Computed values

Compound  Case  Functional  Remark  Result
bare Ir(111)  Cl atom (bonded to Zr) of intact adsorbed ZrCl4, coverage 0.98 per nm²  r2SCAN ΔSCF on r2SCAN+rVV10 geometries  its lab check passed, but had no case like this  Fermi-referenced Cl 2p3/2 XPS binding energy calibrated to a single measured peak 198.00 eV
clean (0001)-oriented α-Al₂O₃ surface  Cl atom (bonded to Al of the surface; Cl-surface Al 2.12 Å) of reacted SiH2Cl2 (split into SiH2 (on O) and 2 × Cl (on Al)), coverage 0.73 per nm²  r2SCAN ΔSCF on r2SCAN+rVV10 geometries  its lab check passed, but had no case like this; other products may be lower  Cl 2p3/2 core-electron binding energy (CEBE) from the adsorbate-free substrate's vacuum level on a scale anchored to one measured line 203.40 eV
clean NiSi(010) (Pnma setting, b the shortest axis)  Cl atom (in Cl3Si; bonded to Si; one of 2 alike) of reacted SiCl4 (split into Cl3Si (on Ni and Si) and Cl (on Si)), coverage 0.89 per nm²  PBEsol ΔSCF on r2SCAN+rVV10 geometries  its lab check passed, but had no case like this; the thin slab distorts; the surface is metastable, as it has a lower form; other products may be lower  Fermi-referenced Cl 2p3/2 XPS binding energy calibrated to a single measured peak 199.57 eV
clean (110) surface of molybdenum  Cl atom (bonded to Ta, and to 2 Mo of the surface; one of 2 alike) of intact adsorbed TaCl5, coverage 0.89 per nm²  r2SCAN ΔSCF on r2SCAN+rVV10 geometries  its lab check passed, but had no case like this; at best metastable, as a reacted form is lower  Fermi-referenced Cl 2p3/2 XPS binding energy calibrated to a single measured peak 199.16 eV
α-cristobalite SiO₂(101) slab with single (Q3) silanols at a coverage of 4.9 nm⁻²  Cl atom (in CH3Cl2HfO; bonded to Hf; Cl-Hf 2.34 Å) of the adsorbed product of the step O-HfCl3* + MeOH → O-HfCl2(OMe)* + HCl (earlier: HfCl4 binds at O-H and loses Cl as HCl), coverage 0.61 per nm²  r2SCAN ΔSCF on r2SCAN+rVV10 geometries  its lab check passed, but had no case like this; the product may have lower forms  Cl 2p3/2 core-electron binding energy (CEBE) from the adsorbate-free substrate's vacuum level on a scale anchored to one measured line 204.42 eV
Si(100)-(2×1):H with H–Si–Si–H dimers  Cl atom (bonded to Hf; one of 4 alike) of intact adsorbed HfCl4, coverage 0.85 per nm²  r2SCAN ΔSCF on r2SCAN+rVV10 geometries  its lab check passed, but had no case like this  Cl 2p3/2 core-electron binding energy (CEBE) from the adsorbate-free substrate's vacuum level on a scale anchored to one measured line 204.37 eV
bare Ru(0001)  Cl atom (in Cl3W; bonded to W, and to 2 Ru of the surface) of the adsorbed product of the step WCl4* → WCl3* + Cl* (earlier: WCl5 dissociates at its bond to Cl), coverage 0.99 per nm²  r2SCAN ΔSCF on r2SCAN+rVV10 geometries  its lab check passed, but had no case like this; the product may have lower forms  Fermi-referenced Cl 2p3/2 XPS binding energy calibrated to a single measured peak 199.00 eV
clean (0001) surface of cobalt  Cl atom (bonded to 3 Co of the surface) of reacted SiMe3Cl (split into C2H6Si (on Co), CH3 (on Co) and Cl (on Co)), coverage 1.19 per nm²  PBEsol ΔSCF on r2SCAN+rVV10 geometries  its lab check passed, but had no case like this; other products may be lower  Fermi-referenced Cl 2p3/2 XPS binding energy calibrated to a single measured peak 198.79 eV
bare RuAl(110)  Cl atom (in Cl3Nb; bonded to Nb; Cl-Nb 2.31 Å) of reacted NbCl5 (split into Cl3Nb (on Al and Ru) and 2 × Cl (on Al and Ru)), coverage 1.00 per nm²  r2SCAN ΔSCF on r2SCAN+rVV10 geometries  its lab check passed, but had no case like this; other products may be lower  Fermi-referenced Cl 2p3/2 XPS binding energy calibrated to a single measured peak 198.29 eV
hydroxylated monoclinic HfO₂(001) surface (7.6 bridging OH/nm²)  Cl atom (in Cl3Hf; bonded to Hf; one of 2 alike) of the adsorbed product of the step O-H* + HfCl4 → O-HfCl3* + HCl, coverage 0.95 per nm²  PBEsol ΔSCF on r2SCAN+rVV10 geometries  its lab check passed, but had no case like this; the product may have lower forms  Cl 2p3/2 core-electron binding energy (CEBE) from the adsorbate-free substrate's vacuum level on a scale anchored to one measured line 203.36 eV
clean (111) surface of copper  Cl atom (in C3H7Cl2Si; bonded to Si) of reacted Si(nPr)Cl3 (split into C3H7Cl2Si (on Cu) and Cl (on Cu)), coverage 1.14 per nm²  RPBE ΔSCF on r2SCAN+rVV10 geometries  its lab check passed, but had no case like this; other products may be lower  Fermi-referenced Cl 2p3/2 XPS binding energy calibrated to a single measured peak 198.95 eV
a-InGaZnO₄ functionalized with OH at 6.9 groups/nm²  Cl atom (bonded to Si, and to Zn of the surface; accepting an H bond from O) of intact adsorbed SiCl4, coverage 0.86 per nm²  HSE06 ΔSCF on r2SCAN+rVV10 geometries  its lab check passed, but had no case like this; one small patch, and a learned potential made the glass; the surface is metastable, as it has a lower form; at best metastable, as a reacted form is lower  Cl 2p3/2 core-electron binding energy (CEBE) from the adsorbate-free substrate's vacuum level on a scale anchored to one measured line 203.57 eV
clean (110) surface of tungsten  Cl atom (bonded to Hf, and to W of the surface; one of 3 alike) of intact adsorbed HfCl4, coverage 0.88 per nm²  r2SCAN ΔSCF on r2SCAN+rVV10 geometries  its lab check passed, but had no case like this  Fermi-referenced Cl 2p3/2 XPS binding energy calibrated to a single measured peak 198.69 eV
bare Al(111)  Cl atom (in Cl3Mo; bonded to Mo, and to Al of the surface; one of 3 alike) of the adsorbed product of the step MoCl4* → MoCl3* + Cl* (earlier: MoCl5 dissociates at its bond to Cl), coverage 0.91 per nm²  RPBE ΔSCF on r2SCAN+rVV10 geometries  its lab check passed, but had no case like this; the product may have lower forms  Fermi-referenced Cl 2p3/2 XPS binding energy calibrated to a single measured peak 198.76 eV
bare AlN(10-10)  Cl atom (bonded to Ti, and to Al of the surface; one of 4 alike) of intact adsorbed TiCl4, coverage 1.08 per nm²  PBEsol ΔSCF on r2SCAN+rVV10 geometries  its lab check passed, but had no case like this; partly dissociated, with a bond stretched by over 18%  Cl 2p3/2 core-electron binding energy (CEBE) from the adsorbate-free substrate's vacuum level on a scale anchored to one measured line 204.06 eV
hydroxylated monoclinic ZrO2(-111), with 4.5 bridging OH per nm²  Cl atom (in C3H7Cl2Si; bonded to Si, and to Zr of the surface; Cl-Si 2.20 Å, Cl-surface Zr 2.74 Å) of reacted Si(nPr)Cl3 (split into C3H7Cl2Si (on O and Zr) and Cl (on Zr)), coverage 0.75 per nm²  r2SCAN ΔSCF on r2SCAN+rVV10 geometries  its lab check passed, but had no case like this; other products may be lower  Cl 2p3/2 core-electron binding energy (CEBE) from the adsorbate-free substrate's vacuum level on a scale anchored to one measured line 204.36 eV